Simulation summary

non-crystalline In–Ga–Zn oxide with [In]:[Ga]:[Zn] = 1:2:1, O atom (bonded to 1 Ga and 3 Zn at 1.90 to 2.12 Å), quenched sample no. 8, free of defects | LAK on r2SCAN geometries (remark: such values missed their lab check; a learned potential made the glass) | nuclear quadrupole coupling constant C_Q of ¹⁷O 1.69 MHz
amorphous Ga2O3 (a-Ga2O3), O atom (bonded to 3 Ga at 1.88 to 1.93 Å), quenched sample no. 5, free of defects | r2SCAN with semicore states (remark: such values missed their lab check; a learned potential made the glass) | nuclear quadrupole coupling constant C_Q of ¹⁷O 5.03 MHz
non-crystalline In–Ga–Zn oxide with [In]:[Ga]:[Zn] = 1:1:4, O atom (of a hydroxyl; neighbours Zn at 1.93 Å (which has 4 O), In at 2.22 Å (7 O); H at 0.965 Å; 0.97 Å from the defect) at interstitial H (charge -1; as a hydroxyl; nearest metals Zn at 2.5 Å, In at 2.6 Å, Zn at 2.9 Å, In at 2.9 Å and Zn at 3.4 Å) | LAK on r2SCAN geometries (remark: such values missed their lab check; a learned potential made the glass; metals trap two of the electrons, and in HSE06 such forms are almost never as stable as charge +1; includes a lasting rearrangement of the glass; the sign means little, as η is near 1) | nuclear quadrupole coupling constant C_Q of ¹⁷O -7.60 MHz | asymmetry parameter η of the electric field gradient tensor 0.85
amorphous In-Ga-Zn oxide (In:Ga:Zn = 2:1:3), O atom (bonded to 3 In; to 3 In and 1 Zn without the defect; 2.45 Å from the defect) at an O vacancy (charge +2; the missing O was bonded to 3 In and 1 Zn; nearest metals In at 2.1 Å, In at 2.4 Å, In at 2.7 Å, Zn at 2.8 Å and Zn at 3.4 Å) | DFT (r2SCAN) (remark: such values missed their lab check; a learned potential made the glass; includes a lasting rearrangement of the glass) | nuclear quadrupole coupling constant C_Q of ¹⁷O 3.68 MHz | asymmetry parameter η of the electric field gradient tensor 0.55
amorphous Ga-Zn oxide (Ga:Zn = 2:1), O atom (bonded to 3 Ga and 1 Zn; to 2 Ga and 1 Zn without the defect; 3.05 Å from the defect) at an O vacancy (charge 0; the missing O was bonded to 2 Ga and 1 Zn; nearest metals Ga at 1.4 Å, Zn at 1.7 Å, Ga at 1.8 Å, Zn at 3.3 Å and Ga at 3.5 Å) | LAK on r2SCAN geometries (remark: such values missed their lab check; a learned potential made the glass) | nuclear quadrupole coupling constant C_Q of ¹⁷O 2.31 MHz
In-Zn-O in the amorphous phase (In:Zn at. ratio 2:1), O atom (bonded to 2 In and 2 Zn; 3.04 Å from the defect) at an O vacancy (charge +2; the missing O was bonded to 3 In; nearest metals In at 2.3 Å, In at 2.7 Å, In at 2.8 Å, Zn at 2.9 Å and Zn at 3.0 Å) | DFT (r2SCAN) (remark: such values missed their lab check; a learned potential made the glass; includes a lasting rearrangement of the glass) | nuclear quadrupole coupling constant C_Q of ¹⁷O 3.77 MHz | asymmetry parameter η of the electric field gradient tensor 0.74
Ga-Zn-O in the amorphous phase (Ga:Zn at. ratio 1:1), O atom (bonded to 2 Ga and 1 Zn; 2.79 Å from the defect) (the higher in coupling of 2 such) at an O vacancy with one H 3.9 Å away (charge -1; as H on metal; the missing O was bonded to 3 Ga; the metals nearest to the vacant site are Ga at 1.3 Å, Ga at 1.5 Å, Zn at 1.8 Å, Zn at 3.2 Å and Zn at 3.3 Å) | DFT (r2SCAN) (remark: such values missed their lab check; a learned potential made the glass; metals trap two of the electrons) | nuclear quadrupole coupling constant C_Q of ¹⁷O 5.23 MHz | asymmetry parameter η of the electric field gradient tensor 0.56
non-crystalline In–Ga–Zn oxide with [In]:[Ga]:[Zn] = 3:2:1, O atom (bonded to 2 In and 1 Ga; 3.16 Å from the defect) at an O vacancy (charge 0; the missing O was bonded to 1 In and 2 Ga; nearest metals In at 1.7 Å, Ga at 1.8 Å, Ga at 2.6 Å, Ga at 3.1 Å and In at 3.8 Å) | HSE06 on r2SCAN geometries (remark: such values missed their lab check; a learned potential made the glass) | nuclear quadrupole coupling constant C_Q of ¹⁷O 4.21 MHz
Ga-Zn-O in the amorphous phase (Ga:Zn at. ratio 5:1), O atom (bonded to 2 Ga and 1 Zn; 3.99 Å from the defect) at interstitial H (charge +1; as a hydroxyl; nearest metals Ga at 2.4 Å, Zn at 2.6 Å, Ga at 2.6 Å, Zn at 3.1 Å and Ga at 3.1 Å) | HSE06 on r2SCAN geometries (remark: such values missed their lab check; a learned potential made the glass; includes a lasting rearrangement of the glass) | nuclear quadrupole coupling constant C_Q of ¹⁷O 6.75 MHz
amorphous InGaZnO4 (a-InGaZnO4), O atom (bonded to 2 In, 1 Ga and 1 Zn; 2.82 Å from the defect) at an O vacancy holding one H (charge -1; as H on metal; the missing O was bonded to 1 In, 1 Ga and 1 Zn; nearest metals Zn at 1.7 Å, In at 1.9 Å, Ga at 2.3 Å, Ga at 2.6 Å and Ga at 3.1 Å) | LAK on r2SCAN geometries (remark: such values missed their lab check; a learned potential made the glass; it may ionize in a larger cell; metals trap two of the electrons, and in HSE06 such forms are almost never as stable as charge +1) | nuclear quadrupole coupling constant C_Q of ¹⁷O 3.39 MHz
non-crystalline In–Ga–Zn oxide with [In]:[Ga]:[Zn] = 2:3:1, O atom (bonded to 2 In, 1 Ga and 1 Zn; to 2 In and 1 Ga without the defect; 3.08 Å from the defect) at interstitial H (charge -1; as a hydroxyl; nearest metals Ga at 2.4 Å, Ga at 2.5 Å, In at 2.6 Å, Ga at 2.7 Å and In at 2.9 Å) | LAK on r2SCAN geometries (remark: such values missed their lab check; a learned potential made the glass; it may ionize in a larger cell; metals trap two of the electrons, and in HSE06 such forms are almost never as stable as charge +1) | nuclear quadrupole coupling constant C_Q of ¹⁷O 3.73 MHz
In-Ga-O in the amorphous phase (In:Ga at. ratio 1:5), O atom (bonded to 1 In and 2 Ga at 1.91 to 2.06 Å), quenched sample no. 5, free of defects | r2SCAN with semicore states (remark: such values missed their lab check; a learned potential made the glass) | nuclear quadrupole coupling constant C_Q of ¹⁷O 4.94 MHz
In-Zn-O in the amorphous phase (In:Zn at. ratio 1:2), O atom (bonded to 3 In and 1 Zn; 3.21 Å from the defect) at an O vacancy with two H 4.1 and 4.2 Å away (charge 0; as two H on metals; the missing O was bonded to 4 In; the metals nearest to the vacant site are In at 2.3 Å, In at 2.6 Å, In at 2.6 Å, In at 2.8 Å and Zn at 3.0 Å) | LAK on r2SCAN geometries (remark: such values missed their lab check; a learned potential made the glass) | nuclear quadrupole coupling constant C_Q of ¹⁷O 2.44 MHz
non-crystalline In–Ga–Zn oxide with [In]:[Ga]:[Zn] = 5:1:6, O atom (bonded to 1 In, 1 Ga and 2 Zn at 1.88 to 2.17 Å), quenched sample no. 5, free of defects | LAK on r2SCAN geometries (remark: such values missed their lab check; a learned potential made the glass) | nuclear quadrupole coupling constant C_Q of ¹⁷O -1.71 MHz
amorphous In-Ga-Zn oxide (In:Ga:Zn = 1:1:2), O atom (bonded to 2 Ga and 1 Zn; 3.15 Å from the defect) at an O vacancy (charge 0; the missing O was bonded to 1 In and 2 Zn; nearest metals Zn at 1.9 Å, Zn at 2.0 Å, Ga at 2.7 Å, In at 2.7 Å and Zn at 3.5 Å) | LAK on r2SCAN geometries (remark: such values missed their lab check; a learned potential made the glass) | nuclear quadrupole coupling constant C_Q of ¹⁷O 4.76 MHz
non-crystalline In–Ga–Zn oxide with [In]:[Ga]:[Zn] = 2:1:2, O atom (bonded to 2 In and 1 Ga; 1.61 Å from the defect) at interstitial H (charge +1; as a hydroxyl; nearest metals In at 2.6 Å, Zn at 2.7 Å, In at 2.7 Å, Ga at 2.7 Å and In at 3.0 Å) | DFT (r2SCAN) (remark: such values missed their lab check; a learned potential made the glass) | nuclear quadrupole coupling constant C_Q of ¹⁷O 3.62 MHz | asymmetry parameter η of the electric field gradient tensor 0.54
In-Zn-O in the amorphous phase (In:Zn at. ratio 1:3), O atom (bonded to 4 Zn; 2.87 Å from the defect) at interstitial H (charge -1; as H on metal; nearest metals Zn at 1.6 Å, In at 1.9 Å, Zn at 2.4 Å, Zn at 3.1 Å and Zn at 3.4 Å) | HSE06 on r2SCAN geometries (remark: such values missed their lab check; a learned potential made the glass; usually not the lowest form at this charge) | nuclear quadrupole coupling constant C_Q of ¹⁷O 3.14 MHz
non-crystalline In–Ga–Zn oxide with [In]:[Ga]:[Zn] = 1:4:1, O atom (bonded to 3 Ga; 2.75 Å from the defect) (the higher in coupling of 2 such) at interstitial H (charge -1; as H on metal; nearest metals Ga at 1.7 Å, Zn at 1.8 Å, Ga at 2.8 Å, Ga at 3.0 Å and Ga at 3.1 Å) | DFT (r2SCAN) (remark: such values missed their lab check; a learned potential made the glass; usually not the lowest form at this charge) | nuclear quadrupole coupling constant C_Q of ¹⁷O 4.42 MHz | asymmetry parameter η of the electric field gradient tensor 0.38
non-crystalline In–Ga–Zn oxide with [In]:[Ga]:[Zn] = 3:1:1, O atom (neighbours In at 2.09 Å (which has 6 O), In at 2.12 Å (5 O), In at 2.23 Å (5 O), In at 2.53 Å (5 O); 2.55 Å from the defect) at interstitial H (charge -1; as H on metal; nearest metals In at 1.8 Å, In at 2.0 Å, Ga at 3.2 Å, Zn at 3.3 Å and Ga at 3.5 Å) | HSE06 on r2SCAN geometries (remark: such values missed their lab check; a learned potential made the glass; usually not the lowest form at this charge) | nuclear quadrupole coupling constant C_Q of ¹⁷O 2.46 MHz | asymmetry parameter η of the electric field gradient tensor 0.43
In-Zn-O in the amorphous phase (In:Zn at. ratio 5:1), O atom (bonded to 2 In and 1 Zn; 3.82 Å from the defect) at an O vacancy holding one H (charge -1; as H on metal; the missing O was bonded to 4 In; nearest metals In at 2.0 Å, In at 2.2 Å, In at 2.3 Å, In at 2.4 Å and Zn at 3.3 Å) | LAK on r2SCAN geometries (remark: such values missed their lab check; a learned potential made the glass; it may ionize in a larger cell; metals trap two of the electrons, and in HSE06 such forms are almost never as stable as charge +1) | nuclear quadrupole coupling constant C_Q of ¹⁷O 4.19 MHz
Ga-Zn-O in the amorphous phase (Ga:Zn at. ratio 1:2), O atom (bonded to 1 Ga and 3 Zn; 3.26 Å from the defect) at interstitial H (charge -1; as H on metal; nearest metals Zn at 1.6 Å, Ga at 2.9 Å, Zn at 3.0 Å, Zn at 3.2 Å and Ga at 3.4 Å) | HSE06 on r2SCAN geometries (remark: such values missed their lab check; a learned potential made the glass; usually not the lowest form at this charge) | nuclear quadrupole coupling constant C_Q of ¹⁷O 3.19 MHz
amorphous In-Ga-Zn oxide (In:Ga:Zn = 4:1:1), O atom (of a hydroxyl; neighbours Ga at 2.12 Å (which has 5 O), In at 2.19 Å (6 O), In at 2.29 Å (6 O); H at 0.986 Å; 0.99 Å from the defect) at interstitial H (charge +1; as a hydroxyl; nearest metals Ga at 2.7 Å, Ga at 2.7 Å, In at 2.8 Å, In at 2.8 Å and In at 3.0 Å) | HSE06 on r2SCAN geometries (remark: such values missed their lab check; a learned potential made the glass) | nuclear quadrupole coupling constant C_Q of ¹⁷O -5.07 MHz | asymmetry parameter η of the electric field gradient tensor 0.27
non-crystalline In–Ga–Zn oxide with [In]:[Ga]:[Zn] = 1:3:6, O atom (bonded to 2 Ga and 2 Zn; 3.34 Å from the defect) at an O vacancy with one H 2.9 Å away (charge -1; as H on metal; the missing O was bonded to 1 Ga and 2 Zn; the metals nearest to the vacant site are Ga at 1.5 Å, Zn at 1.7 Å, Zn at 1.8 Å, Zn at 2.7 Å and Ga at 3.3 Å) | DFT (r2SCAN) (remark: such values missed their lab check; a learned potential made the glass; metals trap two of the electrons, and in HSE06 such forms are almost never as stable as charge +1) | nuclear quadrupole coupling constant C_Q of ¹⁷O -3.14 MHz | asymmetry parameter η of the electric field gradient tensor 0.71
In-Ga-O in the amorphous phase (In:Ga at. ratio 2:1), O atom (bonded to 2 In and 1 Ga; 2.30 Å from the defect) at interstitial H (charge -1; as H on metal; nearest metals Ga at 1.7 Å, In at 1.9 Å, Ga at 3.0 Å, In at 3.2 Å and In at 3.4 Å) | LAK on r2SCAN geometries (remark: such values missed their lab check; a learned potential made the glass; the structure isn't a minimum in HSE06; usually not the lowest form at this charge) | nuclear quadrupole coupling constant C_Q of ¹⁷O 5.69 MHz
amorphous In-Ga-Zn oxide (In:Ga:Zn = 3:1:2), O atom (bonded to 3 In and 1 Zn; 2.99 Å from the defect) at an O vacancy with one H 2.3 Å away (charge -1; as H on metal; the missing O was bonded to 3 In and 1 Ga; the metals nearest to the vacant site are Ga at 1.8 Å, In at 2.1 Å, In at 2.3 Å, In at 2.7 Å and Zn at 3.0 Å) | LAK on r2SCAN geometries (remark: such values missed their lab check; a learned potential made the glass; the structure isn't a minimum in HSE06; it may ionize in a larger cell; metals trap two of the electrons, and in HSE06 such forms are almost never as stable as charge +1) | nuclear quadrupole coupling constant C_Q of ¹⁷O -2.42 MHz
In-Ga-O in the amorphous phase (In:Ga at. ratio 3:1), O atom (neighbours Ga at 1.87 Å (which has 4 O), Ga at 1.92 Å (4 O), In at 2.33 Å (6 O), In at 2.34 Å (5 O); 2.58 Å from the defect) at an O vacancy (charge +2; the missing O was bonded to 2 In and 2 Ga; nearest metals Ga at 2.2 Å, Ga at 2.3 Å, In at 2.3 Å, In at 2.4 Å and Ga at 3.6 Å) | DFT (r2SCAN) (remark: such values missed their lab check; a learned potential made the glass) | nuclear quadrupole coupling constant C_Q of ¹⁷O 3.49 MHz | asymmetry parameter η of the electric field gradient tensor 0.11
In-Ga-O in the amorphous phase (In:Ga at. ratio 1:2), O atom (neighbours Ga at 1.90 Å (which has 5 O), In at 2.12 Å (5 O), In at 2.14 Å (5 O); 2.47 Å from the defect) at interstitial H (charge -1; as H on metal; nearest metals Ga at 1.6 Å, In at 2.1 Å, Ga at 2.8 Å, Ga at 2.8 Å and Ga at 2.8 Å) | LAK on r2SCAN geometries (remark: such values missed their lab check; a learned potential made the glass; usually not the lowest form at this charge) | nuclear quadrupole coupling constant C_Q of ¹⁷O 2.92 MHz | asymmetry parameter η of the electric field gradient tensor 0.26
amorphous In2O3 (a-In2O3), O atom (neighbours In at 2.13 Å (which has 5 O), In at 2.16 Å (5 O), In at 2.18 Å (6 O), In at 2.28 Å (5 O); 2.53 Å from the defect) at an O vacancy holding one H (charge +1; as H on metal; the missing O was bonded to 4 In; nearest metals In at 2.0 Å, In at 2.1 Å, In at 2.2 Å, In at 2.9 Å and In at 3.5 Å) | LAK on r2SCAN geometries (remark: such values missed their lab check; a learned potential made the glass; the sign means little, as η is near 1) | nuclear quadrupole coupling constant C_Q of ¹⁷O -2.02 MHz | asymmetry parameter η of the electric field gradient tensor 0.96